First-principles data

Task: estimate the r²SCAN+D3(BJ) result for ZrTi2Se6 (P-3m1) (-1.2% uniaxial strain along [1-100]).
Answer: lattice parameter a 3.599 Å, length of lattice vector c 18.23 Å, density 5.329 g cm⁻³, mean NN distance 2.587 Å, minimum first-shell distance around Ti 2.555 Å and longest Ti bond length in the first coordination shell 2.567 Å

Q: What does DFT-PBEsol give for Mo2SnPbO8 (P21, monoclinic) (remark: doubtful)?
A: The effective mass of electrons is 4.26 mₑ.